Computed values

1. β-tellurium(VI) oxide, -1.2% (0001) biaxial strain: r²SCAN E(ε) − E(0) 2.003 meV atom⁻¹, average in-plane normal stress (+ tensile, − compressive) -1.963 GPa
2. SiTaZr (P4/nmm): HSE06 DOS near EF (about ±0.4 eV) 0.309 states/eV per atom
3. ClI₅In₂KY (P1): r²SCAN (remark: doubtful: two programs disagree under PBEsol) CBM effective mass 1.69 m0
4. Ag₂BaS₂SiTe₂ (C2), +2.4% (001) biaxial strain: HSE06 unit-cell edge length a 10.14 Å, b 8.596 Å, unit-cell edge length c 7.084 Å, density 5.004 g/cm³, average nearest-neighbor distance 2.501 Å, shortest Si–neighbor distance in the first coordination shell 2.119 Å
5. C₂N₄Ti₃V₃ (P3m1): MACE-MPA-0 (machine-learned potential) bulk modulus B 278 GPa
6. SnTe₄Ti (P3m1), under biaxial strain of +1.5% in the (0001) plane, other dimensions fixed: HSE06 calculated band gap Eg 0.00 eV
7. Pd₇Sr (Fm3̄m): GGA-PBEsol DOS near EF (about ±0.2 eV) 1.395 states/eV per atom, Voigt–Reuss–Hill shear modulus 45.60 GPa, Hill-averaged Young's modulus 124.2 GPa, stiffness matrix element C11 183.8 GPa, stiffness matrix element C12 131.6 GPa, stiffness matrix element C44 66.22 GPa
8. IrNi5 (Cmmm), -2.25% biaxial strain in the (010) plane, other dimensions held: SevenNet-l3i5 (machine-learned potential) (remark: without LO-TO splitting) highest optical phonon frequency at Γ 314 cm^-1